Computed values

Within DFT (r2SCAN), a Hf dopant on a Ti site (Hf_Ti) (14-fold site) in Ti₅Ga₄ [#193] (10% Hf substitution) is found to have a N(E) within ~0.4 eV of EF of 0.970 states/eV per atom.
Li₅CuNb₂S₈ [#115] (widely separated impurity pair) was studied in DFT (r2SCAN), where its pair association energy (negative favors association) equals 0.122 eV.
Within DFT (PBEsol), a Si₂GeSn(112̄0) slab [#160] (H-capped slab of thickness 8.1 Å) is found to have a nucleus-to-nucleus film thickness excluding hydrogen atoms of 6.417 Å and a smallest separation between two non-hydrogen atoms of 2.361 Å.
Within DFT (PBEsol), a FePtNi₂(110) slab [#47] (6.3 Å thick layer) is found to have a surface energy σ of 2.07 J m⁻².
Within DFT (PBE), a NaGeN(112̄0) slab [#186] (7.8 Å thick layer) is found to have a mean nearest-neighbour (NN) spacing of 2.086 Å, a vertical distance between the film's topmost and bottommost nuclei of 7.638 Å and a minimum nearest-neighbour distance of 1.833 Å.
Within DFT (PBEsol), Fe₂Co₃Ga [#123] is found to have a N(E) within ~0.4 eV of EF of 0.561 states/eV per atom, a spin polarisation in the vicinity of the Fermi level of -32.22 % and a maximum atom-resolved spin moment of 2.823 μB.
Ti₅VO₁₀ [#38] was studied in SevenNet-l3i5 (machine-learned potential), where its Hill shear modulus equals 47.38 GPa and its E_VRH equals 128.6 GPa.
Within DFT (LDA), N substituting for C in Cr2GaC MAX phase [P63/mmc] (12.5% N) is found to have a N(E) within ~0.4 eV of EF of 0.964 states/eV per atom.
Within DFT (PBE), a neutral Hf antisite on the Zr site (Hf_Zr) in ZrHfCN [#160] (28-atom supercell, referenced to the pure elements) is found to have an E_f of -0.11 eV.
Zr2SnSiO8 [P-1] was studied in HSE06@PBE, where its computed band gap Eg equals 4.75 eV.
Within HSE03, a neutral Ga vacancy in a sheet of InGaSe2 (48-atom cell) is found to have an electron affinity χ of 5.67 eV.
Within DFT (LDA), a neutral N vacancy (site 1 of 2) in Hf5CN4 [R-3m] (30-atom cell) (remark: doubtful) is found to have a N(E) within ~0.4 eV of EF of 0.277 states/eV per atom.